Computed values

GGA-PBE gives the (001) surface plane of W₂Mo (space group Fmmm, #69) (20.2 Å film) a work function of 4.78 eV.